With LDA, we obtain for the (001) surface plane of yttrium scandium nitride (YSc4N5) (No. 87) (4.6 Å thick layer) an electron affinity of 3.11 eV.
With PBE, we obtain for the (110) surface plane of Na2BrF (No. 123) (11.2 Å thick layer) an electron affinity of 2.08 eV.
With PBE, we obtain for the (010) surface plane of ordered AlP0.75As0.25 (No. 8) (9.8 Å thick layer) an electron affinity of 4.67 eV.
With LDA, we obtain for the (11-20) surface plane of ordered AlAs0.5P0.5 (No. 156) (5.9 Å thick layer) an electron affinity of 4.71 eV.